{"formula": "Hf(NEtMe)4 adsorbed on bare Ge(100), with buckled dimers (p(2×2))", "case": "coverage 0.39 per nm², intact", "xc": "ωB97M-V//r2SCAN+rVV10", "remark": "the same calculation in r2SCAN+rVV10 missed its lab check", "adsorption energy E_ads (negative = exothermic) [eV]": -3.03}
{"formula": "EtSH adsorbed on α-cristobalite SiO2(101) with 4.9 F per nm²", "case": "coverage 0.61 per nm², intact", "xc": "rev-vdW-DF2//r2SCAN+rVV10", "remark": "not checked against measurements", "adsorption energy E_ads (negative = exothermic) [eV]": -0.32}
{"formula": "ZrCp(NMe2)3 adsorbed on Si0.5Ge0.5(100)-(2×1), with one H on each dimer atom", "case": "coverage 0.82 per nm², intact", "xc": "rev-vdW-DF2//r2SCAN+rVV10", "remark": "not checked against measurements; one random arrangement of the alloy", "adsorption energy E_ads (negative = exothermic) [eV]": -0.64}
{"formula": "SiH3 adsorbed on bare Si(100), with buckled dimers (p(2×2))", "case": "coverage 0.85 per nm², intact", "xc": "RPBE-D3//r2SCAN+rVV10", "remark": "the same calculation in r2SCAN+rVV10 missed its lab check; at best metastable, as a reacted form is lower in r2SCAN+rVV10", "adsorption energy E_ads (negative = exothermic) [eV]": -2.52}
{"formula": "SiMe3(NMe2) adsorbed on aminated monoclinic HfO2(001), with 3.8 bridging NH2 and 3.8 bridging OH per nm²", "case": "coverage 0.95 per nm², intact", "xc": "ωB97M-V//r2SCAN+rVV10", "remark": "not checked against measurements; the surface is metastable, as it has a lower form", "adsorption energy E_ads (negative = exothermic) [eV]": -0.78}
{"formula": "Zr(NMe2)4 adsorbed on bare Mo(110)", "case": "coverage 0.89 per nm², intact", "xc": "r2SCAN+rVV10", "remark": "this method missed its lab check", "adsorption energy E_ads (negative = exothermic) [eV]": -3.87}
{"formula": "SiCl4 on GaN(0001) where there are three F to every four outermost Ga atoms", "case": "coverage 0.95 per nm², intact", "xc": "r2SCAN+rVV10", "remark": "not checked against measurements; partly dissociated, with a bond stretched by over 18%; the slab has an unscreened polarization field; at best metastable, as a reacted form is lower in r2SCAN+rVV10; a bond of the surface opens", "adsorption energy E_ads (negative = exothermic) [eV]": -1.13}
{"formula": "SiHCl3 on the bare rhodium (111) surface", "case": "coverage 1.01 per nm², intact", "xc": "vdW-DF2", "remark": "the same calculation in r2SCAN+rVV10 missed its lab check; at best metastable, as a reacted form is lower in r2SCAN+rVV10", "adsorption energy E_ads (negative = exothermic) [eV]": -0.44}